Calculations on the reaction O-H* + SiH3Me → O-SiH2Me* + H2 (first ligand exchange) on amorphous SiO₂ with 4.1 × 10¹⁴ OH groups/cm² (1.45 nm² cell) with r2SCAN+rVV10 (remark: this method missed its lab check on barriers; one patch of a glass that a learned potential made) yield an E_act (adsorbed reactants → TS) of 1.51 eV, a transition-state energy relative to the separated reactants of 1.02 eV, a reverse activation energy relative to the adsorbed products of 2.15 eV and an overall energy barrier including desorption (largest rise from any state to a subsequent one) of 1.51 eV.